Simulation summary

formula & case & functional & remark & 0 K thermochemical threshold energy [eV] \\
\hline
gas-phase dissociative electron attachment e⁻ + nHexNH2 → CH3CH2CH2CH2CH2CH2NH⁻ + H & parent molecule: hexylamine & PBE0-D3(BJ)//ωB97X-D3(BJ) & not checked against measurements & 3.52 \\
the gas-phase dissociative electron attachment e⁻ + HCOOH → HOCO + H⁻ & parent molecule: formic acid & PBE0-D3(BJ)//ωB97X-D3(BJ) & not checked against measurements & 3.52 \\
e + RhBr(CO)$_{3}$ → Br + Rh(CO)$_{3}$+ + 2e (dissociative ionization, gas phase) & - & PBE0-D3(BJ)//ωB97X-D3(BJ) & not checked against measurements & 10.70 \\
the gas-phase ion-pair formation e⁻ + AlH2(hmds) → AlH2⁺ + hmds⁻ + e⁻ & hmds: bis(trimethylsilyl)amido & PBE0-D3(BJ)//ωB97X-D3(BJ) & not checked against measurements & 9.36 \\
the gas-phase dissociative electron attachment e⁻ + SiClI2 → SiI2 + Cl⁻ & - & ωB97M-V//ωB97X-D3(BJ) & not checked against measurements & -0.71 \\
gas-phase dissociative ionization e⁻ + SiCl3(NMe2) → SiCl2(NMe2) + Cl⁺ + 2 e⁻ & - & B2GP-PLYP-D3(BJ)//ωB97X-D3(BJ) & not checked against measurements & 17.54 \\
production of PF$_{3}$⁻ plus Mo(PF$_{3}$) by dissociative attachment of a free electron to vapor-phase Mo(PF$_{3}$)$_{2}$ & - & PBE0-D3(BJ)//ωB97X-D3(BJ) & not checked against measurements; a ground state's spin is unsure & 1.78 \\
dissociative electron attachment to gas-phase Co(CO) giving Co⁻ + CO & - & B2GP-PLYP-D3(BJ)//ωB97X-D3(BJ) & not checked against measurements & 0.13 \\
the gas-phase dissociative ionization e⁻ + BuPO3H2 → nBu⁺ (rearranged) + PO(OH)2 + 2 e⁻ & parent molecule: butylphosphonic acid & ωB97M-V//ωB97X-D3(BJ) & not checked against measurements & 10.89 \\
gas-phase dissociative electron attachment e⁻ + PHEt → PH⁻ + C2H5 & - & PBE0-D3(BJ)//ωB97X-D3(BJ) & not checked against measurements & 1.77 \\
gas-phase dissociative ionization e⁻ + InMe2(StBu) → InMe2 + StBu⁺ (rearranged) + 2 e⁻ & - & r2SCAN-D4//ωB97X-D3(BJ) & not checked against measurements & 9.31 \\
reaction BF$_{3}$(py)(g) + e⁻ → BF$_{2}$(py)(g) + F⁻(g) & py: pyridine & r2SCAN-D4//ωB97X-D3(BJ) & not checked against measurements & 2.35 \\
the gas-phase ion-pair formation e⁻ + La(OMe)2 → La(OMe)⁺ + OCH3⁻ + e⁻ & - & CCSD(T)//ωB97X-D3(BJ) & not checked against measurements & 8.49 \\
gas-phase dissociative ionization e⁻ + Ca(allyl)2 → Ca(allyl)⁺ + allyl + 2 e⁻ & - & ωB97M-V//ωB97X-D3(BJ) & not checked against measurements & 7.77 \\
gas-phase dissociative electron attachment e⁻ + RhMeCl2 → RhMeCl⁻ + Cl & - & r2SCAN-D4//ωB97X-D3(BJ) & not checked against measurements; a ground state's spin is unsure & 1.35 \\
gas-phase ion-pair formation e⁻ + InEtCl2 → InCl2⁻ + C2H5⁺ + e⁻ & - & B2GP-PLYP-D3(BJ)//ωB97X-D3(BJ) & not checked against measurements & 7.20 \\
the gas-phase dissociative electron attachment e⁻ + SiMe3(OMe) → SiMe3⁻ + OCH3 & - & ωB97M-V//ωB97X-D3(BJ) & not checked against measurements & 4.15 \\
gas-phase dissociative electron attachment e⁻ + SiMe3(OMe) → SiMe3 + OCH3⁻ & - & r2SCAN-D4//ωB97X-D3(BJ) & not checked against measurements & 3.31 \\
the gas-phase ion-pair formation e⁻ + GaH2(AsH3) → GaH(AsH3)⁺ + H⁻ + e⁻ & - & B2GP-PLYP-D3(BJ)//ωB97X-D3(BJ) & not checked against measurements & 8.60 \\
gas-phase dissociative ionization e⁻ + Nb(OMe) → Nb + OCH3⁺ (rearranged) + 2 e⁻ & - & PBE0-D3(BJ)//ωB97X-D3(BJ) & not checked against measurements & 11.40 \\
gas-phase EI fragmentation pathway MoO$_{2}$F$_{2}$ + e⁻ → MoO$_{2}$F + F⁺ + 2e⁻ & - & CCSD(T)//ωB97X-D3(BJ) & not checked against measurements; some of this molecule's thresholds have a large triples correction & 22.92 \\
the gas-phase dissociative electron attachment e⁻ + PClBr2 → PClBr + Br⁻ & - & B2GP-PLYP-D3(BJ)//ωB97X-D3(BJ) & not checked against measurements & -0.69 \\
the gas-phase dissociative ionization e⁻ + InH2(NHtBu) → InH2⁺ + NHtBu + 2 e⁻ & - & ωB97M-V//ωB97X-D3(BJ) & not checked against measurements & 9.69 \\
the gas-phase dissociative electron attachment e⁻ + SnH3(OiPr) → SnH3⁻ + OiPr & - & B2GP-PLYP-D3(BJ)//ωB97X-D3(BJ) & not checked against measurements & 1.58 \\